{"compound": "InAs", "space_group": "P4₂/mnm, tetragonal", "experiment": "InAs (zincblende, F-43m): band gap 0.36 eV (298 K)", "method": "HSE", "calculated largest energy gap near the Fermi level [eV]": 0.481, "calculated E_gap (HOMO-LUMO) [eV]": 0.481}